DFT results

crystal	space group	system	functional	remark	magnetization M [μB/atom]
FeCs$_{2}$F$_{6}$	P$\bar{3}$m1	(11$\bar{2}$0) face, 9.1 Å film	DFT-r2SCAN	-	0.44
Fe$_{4}$YAs$_{2}$	P4$_{2}$/mnm	-	DFT-PBEsol	-	0.35
VTi$_{2}$HfSe$_{8}$	P2/m	nanosheet, 1 layer	DFT-r2SCAN	-	0.10
Co2BiO6	P-31m	(11-20) surface, 9.7 Å film	DFT-r2SCAN	-	0.27
Ir$_{8}$Fe$_{3}$	C2/m	(100) face, 12.2 Å film	DFT-PBEsol	-	0.71
Mn2Fe3Co6Ge	Immm	-	DFT-r2SCAN	-	2.00
BaMoF6	-	(11-20) film, about 11 Å thick (on the ordered crystal's own axes), with Br for the outermost F	mBEEF	-	0.25
PdGd$_{2}$BaO$_{5}$	P4/mbm	(101) face, 8.7 Å film	HSE03	-	1.56
Fe8InGaAl6	Fmmm	-	DFT-PBEsol	-	0.35
Al$_{2}$FeMn	-	(110) slab, about 8 Å thick	DFT-PBEsol	-	0.94
BiPdGd	-	(110) slab, about 12 Å thick	DFT-HSE06	-	2.34
Co$_{2}$RhRb$_{2}$S$_{4}$	Fmmm	(110) face, 7.4 Å film	DFT-PBEsol	-	0.35
triclinic CuWO4	P-1	(110) surface, 10.3 Å film	DFT (LDA)	not the ground state	0.00
ZnAuFe	P4/nmm	(101) face, 11.3 Å film	DFT-PBEsol	-	0.78
Ag$_{4}$Ti$_{3}$	I4/mmm	-	DFT-r2SCAN	-	0.11
Ni$_{3}$CoFe$_{2}$	Cmmm	(100) face, 5.2 Å film	r2SCAN+rVV10	-	1.71
VHfSe$_{3}$Te	Pm	-	rev-vdW-DF2	doubtful: the cell isn't fully relaxed	0.20
Fe$_{2}$Ge	-	(110) slab, about 11 Å thick, with Mn for the outermost Fe	DFT-HSE06	-	2.12
La6Mn2InGaS14	P3	-	r2SCAN+rVV10	not the ground state	0.42
Co$_{3}$Mn	R$\bar{3}$m	(0001) face, 9.9 Å film	DFT-HSE06	doubtful: the result may owe much to the strain of another method's geometry	2.32
Cu$_{3}$Co$_{3}$Pt$_{2}$	C222	-	DFT-r2SCAN	-	0.83
MnNa$_{2}$H$_{6}$	Fm$\bar{3}$m	-	DFT-r2SCAN	-	0.33
UAu2Al2	Cmme	(110) surface, 8.5 Å film	DFT-PBEsol	not the ground state	0.57
Cu$_{2}$UAs$_{2}$	P$\bar{3}$m1	(11$\bar{2}$0) face, 6.0 Å film	DFT-PBEsol	-	0.40